According to rev-vdW-DF2, CCHCHCHC adsorbed on Ir(100) (remark: this method missed its lab check) has a formation energy (against CH4(g) and H2(g)) of 4.29 eV.
At the optB88-vdW//rev-vdW-DF2 level, SiH₂CH₃ on the Si-terminated (112) surface of tetragonal WSi₂ bearing 4.8 CH₃ species per nm² (1.24 nm² cell) (remark: the same calculation in rev-vdW-DF2 missed its lab check on clean surfaces; the surface itself rearranges) shows a formation energy (against CH4(g), SiH4(g) and H2(g)) of 0.04 eV.
At the rev-vdW-DF2 level, BH₂ on Cl-precovered Rh(211) (5.6 Cl/nm²) (1.07 nm² cell) (remark: this method missed its lab check on clean surfaces) shows a formation energy (against BH3(g) and H2(g)) of -1.94 eV and a change in adsorption energy from the clean surface (positive if weaker) of 0.65 eV.
According to optB88-vdW//rev-vdW-DF2, CH₃CHCHC on the Si/Ti-terminated C54 TiSi₂(131) surface (a < b < c setting) (remark: the same calculation in rev-vdW-DF2 missed its lab check) has a formation energy (against CH4(g) and H2(g)) of 2.88 eV.
At the r2SCAN+rVV10//rev-vdW-DF2 level, Ru(CH3CH(CH2)CH3)F4 adsorbed on Al/Ru-terminated RuAl(110) (remark: the same calculation in rev-vdW-DF2 missed its lab check; some starts fell apart, so it may be short-lived; the slab's lower magnetic state isn't used) shows a formation energy (against Ru(s), CH4(g), HF(g) and H2(g)) of 0.95 eV.
At the HISS level, the N_O substitutional defect near the Al₂O₃/GaN(0001) interface (1.1 Å into the amorphous Al2O3 from interface 1, the Ga face, (0001), of GaN against Al2O3, at a site bonded to 2 Al + 1 Ga, Fermi level at the VBM of GaN, against N2 molecules and O2 molecules) (remark: one site in one model; includes a wider rearrangement of the stack; its depth differs with its charge; not checked against measurements) shows a formation energy (charge +2) of 3.45 eV and a formation energy (charge +1) of 4.87 eV.
According to hybrid DFT (HSE06), a-SnO₂ with interstitial H (mean over sites, Fermi level at the conduction band minimum, against ½H2) (remark: a learned potential made the glass; not checked against measurements) has a formation energy (charge +1) of -1.50 eV and a formation energy (charge -1, counting only the hydride at -1) of 1.60 eV.
At the DFT (r2SCAN) level, an O vacancy in the interfacial region between an amorphous Al₂O₃ film and the ZnO(11-20) substrate (1.7 Å into the amorphous Al2O3 from interface 1, at a site bonded to 3 Al, Fermi level at the VBM of ZnO, against O2 molecules) (remark: one site in one model; not checked against measurements) shows a formation energy (charge +1) of 4.52 eV and a formation energy (charge 0) of 6.41 eV.